Simulation summary

| crystal | system | functional | remark | result |
|---|---|---|---|---|
| Co at the Σ11 (113)[1-10] symmetric tilt grain boundary in fcc Ir | substituting for Ir, 8.16 solute atoms per nm² | LDA | - | Co solute magnetic moment 1.26 μ_B |
| C54 titanium disilicide | vacancy-mediated arsenic diffusion on the silicon sublattice, path: the lowest for long-range travel along one line | r²SCAN | a rival form or path lies close; not checked against measurements | lowest principal value of the elastic dipole difference, saddle point minus orientation-averaged ground state (positive = expansive) 0.8 eV; intermediate principal value of the saddle-point elastic dipole tensor relative to the orientation-averaged ground state (positive = expansive) 4.4 eV; largest eigenvalue of ΔPij = Pij(saddle) − ⟨Pij(ground state)⟩ averaged over orientations (positive for lattice expansion) 5.7 eV |
| gas-phase reaction AsMe2(OiPr) → AsMe2 + OiPr | - | r²SCAN-D4//PBE0-D3(BJ) | not checked against measurements | BDE at 298 K 285.1 kJ mol⁻¹ |
| amorphous InZnO_x (In/Zn = 2/1) | In atom (bonded to 4 O; to 5 O without the defect; 2.64 Å from the defect) at an O vacancy holding one H (charge +1; as H on metal; the missing O was bonded to 3 In and 1 Zn; nearest metals Zn at 1.8 Å, In at 2.1 Å, In at 2.3 Å, In at 2.6 Å and In at 3.4 Å) | r²SCAN | such values missed their lab check, which had only other elements; a learned potential made the glass | ¹¹⁵In nuclear quadrupole coupling constant (C_Q) 362 MHz; quadrupolar asymmetry 0.80 |
| beta-silicon nitride | vanadium-for-silicon substitution, total magnetization (μB): 2 for q = -1, 3 for q = -2 | r²SCAN | such barriers missed their lab check, and real ones can be far lower | classical electron trapping barrier from configuration-coordinate potential energy curves, defect charge -1 before capture 0.01 eV; Marcus electron-capture barrier, q = -1 0.01 eV |
| single Cu atom adsorbed on the Rh(111) surface at 1/4 ML Cl coverage | - | PBEsol | the added element's arrangement is assumed | nearest Cl neighbor distance in the transition-state geometry of the most favorable hop 2.14 Å; saddle-point height over the outermost atom of the clean surface, lowest-energy hopping path 0.24 Å; q_Bader at the saddle point of the easiest hop 0.47 e; magnitude of the adatom's Hirshfeld magnetic moment (spin only) at the easiest hop's transition state 0.00 μ_B |
| the 180° domain wall on (11-20) in wurtzite GaP | the armchair inversion boundary, at +3% biaxial strain across the polar axis | HSE06 on r²SCAN+rVV10 geometries | not checked against measurements; small changes of the gap are unreliable | computed bandgap energy (of a single domain, on the supercell's k-mesh) 1.56 eV; computed bandgap energy (with the walls, on the supercell's k-mesh) 1.50 eV; upward shift of the valence band top from its single-domain position 0.05 eV; CBM relative to the single-domain CBM -0.01 eV |
| tungsten disilicide | [1-10] step on the (110) surface, C11b structure, unreconstructed, one layer high, from the vicinal (3 3 -2) surface with terraces 11.7 Å wide, third lowest-energy edge termination in PBEsol at midway chemical potentials, whose least coordinated atom is W with 5 neighbours, with 1 fewer Si atom per period than the crystal and its terraces would have, for the Si atom with 9 neighbours within 3.13 Å | PBEsol | - | outward relaxation perpendicular to the vicinal surface relative to the bulk-terminated position 0.12 Å; mean bond strain with respect to the bulk crystal 0.6 % |
| amorphous In-Ga-Zn oxide (In:Ga:Zn = 2:1:2) | O atom (bonded to 1 In and 3 Zn; 3.57 Å from the defect) at an O vacancy (charge +2; the missing O was bonded to 1 Ga and 3 Zn; nearest metals Ga at 2.1 Å, Zn at 2.2 Å, Zn at 2.3 Å, Zn at 2.7 Å and Zn at 3.2 Å) | HSE06 on r²SCAN geometries | such values missed their lab check; a learned potential made the glass; includes a lasting rearrangement of the glass | ¹⁷O QCC (C_Q) -2.45 MHz |
| otherwise clean GaN(10-10) | reaction SiH3* + H* → SiH2* + H2(g) (elimination from an adsorbed fragment; the group's H leaves with the other site's H) at two bonded surface atoms (Ga-H and N-SiH3), 1.32 nm² cell | ωB97M-V//r²SCAN+rVV10 | not checked against measurements | energy of reaction to the separated products 2.38 eV; ΔE_rxn (adsorbed products, before desorption) 2.11 eV; desorption energy of the gas-phase product 0.26 eV |
| wurtzite GaN with Sr on 16.7% of the cation sites and Ge on 16.7% of the cation sites | stress-free, one quasi-random Ga32Sr8Ge8N48 cell, single domain | r²SCAN+rVV10 | this method missed its lab check; linear only in small strains; functionals disagree widely | piezoelectric modulus d33 -3.0 pm/V; thin-film piezoelectric coefficient d33,f along c, substrate-clamped -3.69 pm/V |
| dissociative (e,2e) reaction of gas-phase MgCl(NCO) leading to neutral Mg(NCO) and the Cl⁺ ion | - | r²SCAN-D4//ωB97X-D3(BJ) | not checked against measurements | thermodynamic energy threshold E_thr at 0 K 17.72 eV |
| CH3CC* → CH2CC* + H* on Mo(321) | - | optB88-vdW//rev-vdW-DF2 | the same calculation in rev-vdW-DF2 missed its lab check | activation energy (Ea) relative to the adsorbed reactant state 0.52 eV |
| gas-phase ion-pair formation e⁻ + MoCl3(OtBu) → MoCl3⁻ + OtBu⁺ (rearranged) + e⁻ | - | B2GP-PLYP-D3(BJ)//ωB97X-D3(BJ) | not checked against measurements | thermodynamic energy threshold E_thr at 0 K 7.14 eV |
| amorphous TiO2 surface bearing 4.1 OH groups per nm² | reaction C3H9OSi* + H2 → C3H10OSi + H* at a full inhibitor layer of (dimethylamino)trimethylsilane (bound by SiMe3(NMe2) + H* → SiC3H9* + C2H7N; 3.4 per nm²), cell footprint 1.46 nm², gas pressure set to 10 Pa | transition-state theory on HSE06-D3(BJ)//r²SCAN+rVV10 | r2SCAN+rVV10 missed its lab check on layers' densities and losses; one patch of a glass that a learned potential made | Arrhenius activation energy referenced to the adsorbed state at 250 °C 1.70 eV; log10(k/s⁻¹) from the adsorbed state at 250 °C -5.5; log10 of the reverse rate constant in s⁻¹ at 250 °C 12.7; log10 of the probability of reaction per gas-surface collision at 250 °C -18.9 |
| MeSO3H adsorbed on Si(100)-(2×1), with one H on each dimer atom | non-dissociative adsorption, θ = 0.85 nm⁻² | r²SCAN+rVV10 | - | adsorbate net charge from Bader analysis -0.05 e; shift in the local vacuum level above the surface upon adsorption -0.29 eV |